Simulation summary

Formula  Symmetry  Case  Theory  Result  measured
iridium indium bismuth oxide (IrIn2BiO8)  Cmmm  (001)-plane biaxial strain: +0.8%  SevenNet-l3i5 (machine-learned potential)  volume 13.3 Å^3/atom  -
chromium palladium telluride (Cr2PdTe6)  P-31m  under 8 GPa  DFT-LDA  net magnetic moment μ 0.53 Bohr magnetons per atom  -
barium chromium sulfide (BaCrS2)  P4/nmm  +−+− spin arrangement  HSE06 hybrid DFT  net magnetic moment μ 0.00 Bohr magnetons per atom  -
diindium trioxide  Cmcm  -  GW (G₀W₀@r2SCAN)  theoretical Eg (direct) 1.693 eV  In2O3 (Ia-3): band gap = 2.7 eV